According to r2SCAN+D4, Hg1 O2 Pt1 in C2/m has a holes' least distance to the next band, among the states near their edge of 0.27 eV, a hole mass in the lightest direction of 1.15 mₑ, a hole mass in the heaviest direction of 5.40 mₑ, a holes' distance to the next band at their edge of 0.85 eV, a ratio of the heaviest to the lightest hole mass within the layers of 1.6 and a hole mass in the lightest direction within the layers of 1.15 mₑ.
At the PBEsol level, C1 Fe2 Si1 Y1 in Cmcm shows a volume of 12.7 Å³/atom.
According to r2SCAN, N2 Nb1 Ti1 in R-3m has a computed band gap of 0.00 eV.
At the r2SCAN+D4 level, Au1 Cu1 H2 Se2 in P2/c shows a static dielectric constant of 7.7.
At the scattering in proportion to the density of states in r2SCAN level, platinous iodide in Pnnm (temperature: 300, doping: 18) shows a Seebeck coefficient with 10¹⁸ electrons per cm³ at 300 K, with scattering in proportion to the density of states of -683 μV/K and a Seebeck coefficient with 10¹⁸ holes per cm³ at 300 K, with scattering in proportion to the density of states of 582 μV/K.
According to r2SCAN, LiMgHg in P63/mmc has a formation energy of -0.31 eV/atom.
According to r2SCAN+U, Mn1 Ni3 O4 in C2/m has a formation energy of -1.41 eV/atom.
According to r2SCAN, In4 Nb2 O7 in P-3m1 has a hole mass in the heaviest direction of 2.17 mₑ, a holes' distance to the next band at their edge of 0.15 eV, an electrons' least distance to the next band, among the states near their edge of 0.86 eV, a holes' least distance to the next band, among the states near their edge of 0.07 eV, a distance from the electrons' edge to the other spin's of 0.00 eV and a distance from the holes' edge to the other spin's of 0.00 eV.